Crystal, Case, Theory, Remark, "Transition-state energy relative to that on the clean surface, both referenced to the gas phase [eV]"
surface reaction Rh(acac)(CO)2* → Rh(CH3C(O)CHC(CH2)O)(CO)2* + H* on the Rh(211) surface carrying 7.9 preadsorbed O per square nanometre, "1.78 nm² cell, acac: acetylacetonate", r2SCAN+rVV10//rev-vdW-DF2, "the same calculation in rev-vdW-DF2 missed its lab check on clean surfaces' barriers; the layer rearranges into a higher form than its reference, and a lower one may exist; the slab's lower magnetic state isn't used; it binds differently on the clean surface", 3.18
NH3* → NH2* + H* on Ru(0001) precovered with 1.3 cod nm⁻², "1.59 nm² cell, cod: 1,5-cyclooctadiene", r2SCAN+rVV10//rev-vdW-DF2, the same calculation in rev-vdW-DF2 missed its lab check on clean surfaces' barriers; the clean surface's cell may differ in width, 0.28
the reaction CH3CH2I* → C2H5* + I* on Mo(110) precovered with 1.1 PhMe per nm², 1.75 nm² cell, rev-vdW-DF2, this method missed its lab check on clean surfaces' barriers; the clean surface's cell may differ in width; further bonds break past the saddle, -0.03
reaction Ir(Me-amd)(CO)2* → Ir(CO)2* + Me-amd* on Ir(111) precovered with 11.2 Al per nm², "1.61 nm² cell, Me-amd: N,N'-dimethylacetamidinate", r2SCAN+rVV10//rev-vdW-DF2, the same calculation in rev-vdW-DF2 missed its lab check on clean surfaces' barriers; the surface itself rearranges; the search may have missed a lower arrangement of the layer; it binds differently on the clean surface, -0.79
the reaction Ru(EtCp)2* → Ru(cyclo[C(CHCH3)CHCHCHCH])(EtCp)* + H* on Al-terminated RuAl(100) precovered with 13.6 H per nm², 1.61 nm² cell, RPBE//rev-vdW-DF2, it binds differently on the clean surface, -0.47